Computed values

With r²SCANh, we obtain for a niobium substitutional on gallium (Nb_Ga) in TlSe-type In0.5Ga0.5Te (I4/mcm, no. 140) (site fraction 1/8) a calculated widest gap near the Fermi level of 0.227 eV, a calculated gap between filled and empty levels of 0.227 eV and a largest spin moment on one atom of 1.447 μB. With PBEsol, we obtain for the (10-10) surface of Cs2ScCoBr6 (P-3m1) (19.7 Å film) an electron affinity of 2.43 eV. Calculations on CoNi4 (I4/m, no. 87) with MACE-MPA-0 (machine-learned potential) yield a volume of 11.0 Å³/atom. Calculations on a tin substitutional on indium (Sn_In) in antiperovskite Sc3InN (site fraction 1/7) with r²SCAN+SOC yield a density of states within about 0.4 eV of the Fermi level of 0.477 states/eV per atom. Calculations on a carbon substitutional on boron (C_B) in primitive tetragonal YRh4B4 (site fraction 1/16) with HSE06 yield a substitution energy of 1.86 eV. With HSE06, we obtain for the (010) face of Ag2CuAl4 (Imm2, no. 44) (slab thickness = 9.6 Å) a calculated band gap of 0.00 eV. Calculations on a tin substitutional on bismuth (Sn_Bi) (site 3 of 4) in bismuth(I) bromide (P-1, no. 2) (site fraction 1/16) with r²SCAN yield a net spin moment of the cell of 1 μB and a largest spin moment on one atom of 0.276 μB. Calculations on RbSc5Te7Se (Cm, no. 8) with r²SCAN yield a density of 4.845 g/cm³, a mean distance to the nearest neighbour of 2.904 Å, a lattice constant a of 21.19 Å, a lattice constant b of 4.159 Å, a lattice constant c of 10.41 Å and a β of the conventional cell of 106.7 °.